Simulation summary

With GGA-PBEsol, we obtain for SnCu [R-3m, No. 166] a computed band gap of 0.00 eV. With r²SCAN+D3(BJ)-ATM, we obtain for Fr2NaGaCl5F [I4mm, No. 107] ([110], [001] shear strain component = +5.4%) a lowest optical phonon at the zone centre (negative if imaginary) of 25.72 cm⁻¹, a mean electronic relative permittivity of 2.862 and a long-wavelength refractive index (mean over directions) of 1.692. With HSEsol+SOC, we obtain for CaTaN2 [R-3m, No. 166] a computed band gap of 0.00 eV. With GGA-PBEsol, we obtain for SrAgF4 [I4/mcm] (on the lattice of CaAgF4) a computed band gap of 0.00 eV. Calculations on In3Ga3Al2As8 [R3m] with TM yield a computed smallest direct gap of 0.308 eV. Calculations on TiTa2C3 [Immm] with SevenNet-0 (machine-learned potential) yield a formation energy of -0.78 eV per atom. Calculations on BaCo2C2 [I4/mmm] with GGA-PBEsol (remark: without LO-TO splitting) yield a highest zone-center phonon frequency of 626 cm⁻¹. Calculations on ordered In0.25Ga0.75N [R3m, No. 160] with GGA-PBEsol (remark: doubtful) yield a mean electronic relative permittivity of 7.171 and a long-wavelength refractive index (mean over directions) of 2.678. Calculations on CuNbO3 [C2/m, No. 12] with GGA-PBEsol (remark: doubtful) yield a mean electronic relative permittivity of 6.421 and a long-wavelength refractive index (mean over directions) of 2.534. With r²SCAN, we obtain for Nb2Pb [I4/mmm] a lowest optical phonon at the zone centre (negative if imaginary) of 136.4 cm⁻¹. With HSE06, we obtain for Cu2MnGeSe3Te [Cm, No. 8] a formation energy of -0.48 eV per atom. With r²SCAN, we obtain for KYTe2 [P-3m1] a density of 4.399 g/cm³, a mean distance to the nearest neighbour of 3.222 Å, a lattice constant a of 4.463 Å, a lattice constant c of 8.388 Å and a mean distance from the K site to its 6 nearest neighbours of 3.556 Å. With GW (G0W0 from r²SCAN), we obtain for KNaBa2Br6 [R3] (+0.75% biaxial strain in the (0001) plane) a computed band gap of 7.08 eV. Calculations on Ti2Ru4RhAl3 [P4mm, No. 99] with GGA-PBEsol yield a resistivity at 300 K of 16.1 μΩ cm. With HSE06, we obtain for SrCaSb2O4Cl2 [Amm2, No. 38] a computed smallest direct gap of 4.348 eV. Calculations on TiNbIn2 [P4/mmm, No. 123] with PET-OMAD-S (machine-learned potential) yield a volume of 18.7 Å³ per atom.